Simulation summary

NbZrSb [I4/mmm], (001) facet, 22.3 Å film
functional: PET-OMAD-S (machine-learned potential)
surface energy per unit area: 0.92 J m⁻²

CuPt [I4$_{1}$/amd], (001) facet, 20.9 Å film
functional: DFT-PBEsol
work function Φ: 5.48 eV